Formula & Space group & System & Functional & Remark & Surface energy [J m⁻²] \\
\hline
Fe$_{5}$Ta$_{4}$Sc(110) slab & P4/mmm, no. 123 & d$_{slab}$ = 6.4 Å & GGA-PBEsol & - & 2.55 \\
ordered Hf$_{0.5}$Ti$_{0.5}$Ge$_{2}$(110) slab & C2/m, no. 12 & d$_{slab}$ = 8.9 Å & HSE & doubtful: it includes the strain energy of another functional's geometry & 1.20 \\
Sn$_{4}$AgMg$_{5}$(110) slab & P4/mmm, no. 123 & d$_{slab}$ = 7.0 Å & r²SCAN & - & 0.55 \\
Cu$_{2}$CsCl$_{2}$I(100) slab & P2$_{1}$/m, no. 11 & d$_{slab}$ = 14.1 Å & HSE & - & 0.10 \\
Pd4Cu3Ga2 & P-3m1 & (10-10) surface, 7.2 Å film & GGA-PBEsol & - & 1.74 \\
GaInNAs(11-20) slab & R3m, no. 160 & d$_{slab}$ = 9.3 Å & HISS & doubtful: it includes the strain energy of another functional's geometry & 0.15 \\
L12 FeNi$_{3}$(311) slab & - & d$_{slab}$ = 5.3 Å & optPBE-vdW & doubtful: it includes the strain energy of another functional's geometry & 2.48 \\
MoW$_{2}$Ta$_{3}$(010) slab & Cmmm, no. 65 & d$_{slab}$ = 20.3 Å & r²SCAN+SOC & - & 2.99 \\
Sn$_{2}$InY$_{2}$(100) slab & P4/mbm, no. 127 & d$_{slab}$ = 3.9 Å & r²SCAN+D3(BJ)-ATM & - & 1.05 \\
ordered AgCl$_{0.5}$Br$_{0.5}$(110) slab & I-42d, no. 122 & d$_{slab}$ = 4.2 Å & PET-MAD-S 1.6 (machine-learned potential) & - & 0.13 \\
TaAs$_{2}$(001) slab & I4/mmm, no. 139 & d$_{slab}$ = 8.5 Å & optB88-vdW & doubtful: it includes the strain energy of another functional's geometry & 0.51 \\
CrMn$_{2}$CGe(100) slab & I4/mcm, no. 140 & d$_{slab}$ = 10.4 Å & r²SCAN & doubtful: it includes the strain energy of another functional's geometry & 1.50 \\
Cs$_{2}$GeBr$_{6}$(110) slab & Fm-3m, no. 225 & d$_{slab}$ = 7.5 Å & PET-OMat-S (machine-learned potential) & - & 0.06 \\
Zn$_{4}$Rh$_{5}$Si(110) slab & P4/mmm, no. 123 & d$_{slab}$ = 6.2 Å & r²SCAN+SOC & doubtful: it includes the strain energy of another functional's geometry & 1.86 \\
AgRuZrSc(110) slab & P4mm, no. 99 & d$_{slab}$ = 4.5 Å & PET-OMat-S (machine-learned potential) & - & 1.24 \\
Sn$_{3}$Mg$_{6}$Sr$_{2}$(10-10) slab & P-62m, no. 189 & d$_{slab}$ = 22.4 Å & PET-MAD-S 1.6 (machine-learned potential) & - & 0.63 \\
NbTa$_{3}$C$_{2}$N$_{2}$(11-20) slab & P-6m2, no. 187 & d$_{slab}$ = 6.0 Å & N12 & doubtful: it includes the strain energy of another functional's geometry & 2.95 \\
TaZrC$_{2}$(101) slab & P4/nmm, no. 129 & d$_{slab}$ = 9.1 Å & r²SCAN+SOC & - & 3.62 \\
MgBaO$_{2}$(100) slab & P4/nmm, no. 129 & d$_{slab}$ = 9.8 Å & HSE & - & 0.93 \\
BiZnCu(110) slab & F-43m, no. 216 & d$_{slab}$ = 6.6 Å & r²SCAN+SOC & doubtful: it includes the strain energy of another functional's geometry & 0.51 \\
SrIn2I4 & C2/m & (110) surface, 13.3 Å film & r²SCAN-L & doubtful: it includes the strain energy of another functional's geometry & 0.16 \\
SnInAu$_{4}$Sb$_{2}$(100) slab & I4/mmm, no. 139 & d$_{slab}$ = 8.5 Å & r²SCAN & - & 0.41 \\
Sn$_{2}$Cu$_{4}$Sr(101) slab & I4/mcm, no. 140 & d$_{slab}$ = 8.4 Å & PET-OMAD-S (machine-learned potential) & - & 0.98 \\
Pt$_{4}$RhV$_{5}$(110) slab & P4/mmm, no. 123 & d$_{slab}$ = 5.7 Å & HSE & doubtful: it includes the strain energy of another functional's geometry & 2.88 \\
Sn$_{4}$AuRb$_{3}$(100) slab & Pmmn, no. 59 & d$_{slab}$ = 10.6 Å & r²SCAN+D3(BJ) & - & 0.37 \\
Au$_{4}$Ba$_{3}$(100) slab & Immm, no. 71 & d$_{slab}$ = 10.9 Å & HISS & doubtful: it includes the strain energy of another functional's geometry & 0.63 \\
Ag$_{2}$Mg$_{4}$Sr(001) slab & P4$_{2}$/mnm, no. 136 & d$_{slab}$ = 11.4 Å & HSE & doubtful: it includes the strain energy of another functional's geometry & 0.77 \\
ordered Hf$_{0.5}$Zr$_{2.5}$C$_{2}$(100) slab & C2/m, no. 12 & d$_{slab}$ = 6.9 Å & MACE-MPA-0 (machine-learned potential) & - & 1.57 \\
Nb2TiMoC4 & I-4m2 & (100) surface, 4.4 Å film & HISS & doubtful: it includes the strain energy of another functional's geometry & 1.67 \\
Ga$_{2}$CuLaMg(100) slab & I-4m2, no. 119 & d$_{slab}$ = 8.5 Å & r²SCAN & - & 1.15 \\
AuPtTi(001) slab & P4/nmm, no. 129 & d$_{slab}$ = 8.5 Å & r²SCAN+rVV10 & - & 2.10 \\
Al$_{5}$Sc$_{4}$Mg(110) slab & P4/mmm, no. 123 & d$_{slab}$ = 8.9 Å & PET-OMat-S (machine-learned potential) & - & 1.06 \\